DFT results

At the r²SCAN level, NiPt2Au9 (#12) (+3% biaxial strain in (001), no Poisson relaxation) shows a min. optical phonon freq. at Γ (imag. as negative) of 33.90 cm^-1.
According to r²SCAN+D3(BJ), In2GaTeSe2 (#156) ([11-20] axis strained uniaxially by +1.6%) (remark: without LO-TO splitting) has a top zone-centre optical mode of 257 cm^-1.
According to vdW-DF3-opt1, GeBiF5 (#15) (remark: doubtful: it includes the strain energy of another functional's geometry) has a formation energy of -2.28 eV/atom.
According to r²SCAN, Cu2TlAlSe4 (#121) has a min. optical phonon freq. at Γ (imag. as negative) of 49.92 cm^-1.
At the DFT-LDA level, TiIrPt2 (#123) shows a density of electronic states g(E) within roughly 0.2 eV on either side of the Fermi level of 0.549 states/eV per atom and a mean Fermi velocity ⟨vF⟩ of 4.201 10⁵ m/s.
According to LDA (VWN), Zr2Mo (#12) has a theoretical E_gap of 0.00 eV.
According to WC, MgCdO2 (#160) (remark: doubtful: it includes the strain energy of another functional's geometry) has a ΔE (vs. R-3m phase) of 86.11 meV atom⁻¹.
According to r²SCAN, TaMoNiAl (F-43m) (remark: without LO-TO splitting) has a top zone-centre optical mode of 302 cm^-1.